Calculations on Hf2SnPtSe8 [P3m1] with rVV10 yield a G_VRH of 21.14 GPa, a polycrystalline Young's modulus (Hill) of 53.46 GPa, an elastic stiffness constant C11 of 112.8 GPa, an elastic stiffness constant C12 of 30.37 GPa, an elastic stiffness constant C13 of 17.47 GPa and an elastic stiffness constant C33 of 37.34 GPa.